* BaNi3O4 (space group Cmmm): PET-OMat-S (machine-learned potential) (remark: not the ground state) bulk modulus 70 GPa
* Ga$_2$Te$_3$ (space group Imm2, orthorhombic): r2SCAN meta-GGA bulk modulus 26 GPa
* TaCuAgAl (space group F-43m): MACE-MPA-0 (machine-learned potential) bulk modulus 152 GPa
* body-centered cubic Li: PET-OMat-S (machine-learned potential) bulk modulus 13 GPa; vs expt.: bulk modulus = 11.6 GPa (isothermal)
* GeSe$_2$ (space group I$\bar{4}$2d, tetragonal), using the GeS$_2$ cell parameters: PET-MAD-S 1.6 (machine-learned potential) bulk modulus 39 GPa
* Pb$_3$ZnSe$_2$Te$_2$ (space group R$\bar{3}$m, rhombohedral): GFN1-xTB (tight binding) bulk modulus 73 GPa
* La$_3$Au$_2$Sn$_4$ (space group C2/m, monoclinic): DFT (PBEsol) bulk modulus 68 GPa
* VMoN2 (space group P-6m2): r2SCAN meta-GGA bulk modulus 361 GPa